{"compound": "α-gallium mononitride", "system": "Co-on-Ga substitution (CoGa), charge +1, spin 5/2, about C3v symmetry, nucleus: Ga with 4 N at 1.93 to 1.98 Å, 3.2 Å from the atom with the most spin, mean of 6 alike", "method": "PBEsol on HSE06 geometries", "⁶⁹Ga nuclear quadrupole coupling eQV_zz/h [MHz]": 12.8, "net spin within the atom's Voronoi cell [electrons]": 0.016}